compound, system, method, shortest S–Ru interatomic distance [angstrom], S solute Bader net charge [e], "segregation-induced normal expansion of the grain boundary, relative to the undecorated boundary [angstrom]"
S guest atoms at the symmetric (10-11)[1-210] tilt boundary of hcp Ru, "substitutional (Ru replaced), solute loading 2.53 atoms per nm²", r2SCAN, 2.41, -0.61, -0.05